B2 Ni7 Y3 in P63/mmc (cell and coordinates from the r²SCAN meta-GGA) was studied in PBEsol + Boltzmann transport with a constant mean free path (remark: the same calculation in r2SCAN missed its lab check), where its apparent carrier density 1/(e·abs(⟨RH⟩)) at 295 K equals 1.12 ×10²² cm⁻³ and its ratio of Hall mobility to mean free path (in nm) at 295 K equals 2.77 cm²/(V s). Ba5Al5Pb in P-6m2 (r2SCAN structure) was studied in PBEsol + Boltzmann transport with a constant mean free path (remark: the same calculation in r2SCAN missed its lab check), where its apparent carrier density 1/(e·abs(⟨RH⟩)) at 295 K equals 0.535 ×10²² cm⁻³ and its ratio of Hall mobility to mean free path (in nm) at 295 K equals 2.82 cm²/(V s). Within PBEsol + Boltzmann transport with a constant mean free path, β-NbPd3 (structure optimized with r2SCAN, axes chosen so that b > a > c) (remark: the same calculation in r2SCAN missed its lab check; so anisotropic that a polycrystal's value can lie far from the mean) is found to have an apparent carrier density 1/(e·abs(⟨RH⟩)) at 295 K of 5.60 ×10²² cm⁻³ and a ratio of Hall mobility to mean free path (in nm) at 295 K of 0.552 cm²/(V s). Hf1 Os1 Si1 in Ima2 (structure optimized with r2SCAN, axes chosen so that b > a > c) was studied in r²SCAN + SOC + Boltzmann transport with a constant mean free path (remark: the same calculation in r2SCAN missed its lab check; so anisotropic that a polycrystal's value can lie far from the mean), where its apparent carrier density 1/(e·abs(⟨RH⟩)) at 295 K equals 2.38 ×10²² cm⁻³ and its ratio of Hall mobility to mean free path (in nm) at 295 K equals 0.772 cm²/(V s).